DFT results

According to EV93, the (0001) facet of In3Mg2 [#166] (film thickness 12.2 Å) has an average DOS within approximately ±0.2 eV of the Fermi level of 0.568 states/eV per atom.

According to DFT (PBEsol), the (110) surface of Si2C [I41/amd] (6.9 Å film) has an average DOS within approximately ±0.2 eV of the Fermi level of 0.192 states/eV per atom.